Computed values

compound	symmetry	system	theory	remark	result
Fe3 O8 Si2	P21/c	-	r2SCAN+U	-	rms displacement along one axis at 298 K (Fe) 0.069 Å; rms displacement along one axis at 298 K (Si) 0.063 Å; rms displacement along one axis at 298 K (O) 0.077 Å
Mg14CdZnO16	Pmmm	-	r²SCAN	-	mean on site force constant (Mg) 176 N/m; mean on site force constant (Cd) 263 N/m; mean on site force constant (Zn) 173 N/m; mean on site force constant (O) 187 N/m
Cs4ZrO4	P21/c	-	r2SCAN+rVV10	without LO-TO splitting	highest zone-center phonon 688 cm⁻¹
α-FeP4	P21/c	electrons	r2SCAN + spin-orbit coupling	The undoped crystal's own electrons and holes change the coefficient by 10 μV/K or more up to 10¹⁸ per cm³ at 900 K, and the second set's often at heavier doping and lower temperature too. Those values hang on the gap, and on giving electrons and holes the same relaxation time. r2SCAN usually makes a gap too narrow	Seebeck coefficient at 900 K (doping 1e+18 per cm³) -677 μV/K; Seebeck coefficient at 900 K (doping 1e+19 per cm³) -561 μV/K; Seebeck coefficient at 900 K (doping 1e+20 per cm³) -366 μV/K; Seebeck coefficient at 900 K (doping 1e+21 per cm³) -187 μV/K